First-principles data

1. amorphous InGaZnO4 generated with a cooling rate of 270 K/ps, O atom (bonded to 3 In; 3.07 Å from the defect) at an O vacancy (charge +2; the missing O was bonded to 1 In, 1 Ga and 2 Zn; nearest metals In at 2.2 Å, Ga at 2.4 Å, Zn at 2.4 Å, Zn at 2.5 Å and In at 3.6 Å): HSE06 on r²SCAN geometries (remark: such values missed their lab check; a learned potential made the glass) quadrupole coupling C_Q of ¹⁷O 5.07 MHz